DFT results

[DFT (r2SCAN)] Y2(CN2)NBr (Cmmm): atomic volume = 16 Å³ per atom
[DFT (r2SCAN)] tetragonal NaCdInF6 (P4_2nm): m_e* in the ab plane = 0.54 mₑ, electron effective mass along c = 0.51 mₑ
[r2SCAN+rVV10] monoclinic Ba6RhF (C2/m): average atomic basin volume of barium from Bader analysis = 49.8 Å³, average atomic basin volume of rhodium from Bader analysis = 45.7 Å³, average atomic basin volume of fluorine from Bader analysis = 17.8 Å³
[DFT (r2SCAN)] tetragonal Sr2Mg4Au3Zn (P-4m2): reflectance at 450 nm = 77 %, reflectance at 550 nm = 77 %, reflectance at 633 nm = 76 %, reflectance at 650 nm = 74 %
[hybrid DFT (HSE06)] monoclinic Cs3CeAc2O6 (C2/m): calculated E_gap = 1.7 eV
[DFT (r2SCAN)] cubic Mg3Ni2Sn (Fd-3m): CIE 1976 lightness = 83, CIELAB a* = 4, b* value = 1, colour coordinate C* (CIELAB) = 4
[DFT (r2SCAN)] hexagonal CoRu3 (P-6m2): average net Bader charge per Co atom = 0.16 e, average net Bader charge per Ru atom = -0.05 e
[DFT (r2SCAN)] monoclinic PtIn (C2/m): bulk modulus B = 147 GPa
[DFT (r2SCAN)] monoclinic CsIr(PO4)2 (C2/m): magnetic moment per atom = 0.0 μ_B/atom
[r2SCAN+rVV10] triclinic C14H20MnN2O10 (P-1): E above hull = 147 meV atom⁻¹, cohesive energy = 4.77 eV atom⁻¹, mass per unit volume = 1.75 g cm⁻³
[DFT (r2SCAN)] tetragonal Rb2HgO2 (I4/mmm): shear modulus G = 12.6 GPa, Young's modulus = 33.1 GPa, negative ratio of transverse to axial strain = 0.31, mass per unit volume = 5.50 g cm⁻³, bulk modulus −V(∂P/∂V) = 27.3 GPa, universal anisotropic index = 1.1
[DFT (r2SCAN)] orthorhombic Sr3Ga8 (Immm): interband imaginary permittivity ε″ at 3 eV = 14, interband imaginary permittivity ε″ at 5 eV = 6.0